DFT results

crystal, space group, method, remark, enthalpy of mixing ΔH_mix from the Pm-3m end members CsSnBr3 and RbSnBr3 [meV per atom]
trigonal Cs2RbSn3Br9, "P-3m1, #164", SevenNet-0 (machine-learned potential), doubtful: the cell and its end members may not have kept one structure, -0.055